First-principles data

Compound & System & Functional & Remark & EB(C 1s) (adsorbate-free surface E_vac = 0, calibrated to one experimental line) [eV] \\
\hline
α-cristobalite SiO2(101) surface with 4.9 single silanol groups per nm² & C atom (in C4H14N3Sn; bonded to 3 H and N; one of 4 alike) of the adsorbed product of the step O-Sn(NMe2)3* + NH3 → O-Sn(NH2)(NMe2)2* + HNMe2 (earlier: Sn(NMe2)4 binds at O-H and loses NMe2 as HNMe2), adsorbed at a surface density of 0.61 × 10¹⁴ per cm² & HSE06 ΔSCF on r2SCAN+rVV10 geometries & its lab check passed, but had no case like this; the product may have lower forms & 291.37 \\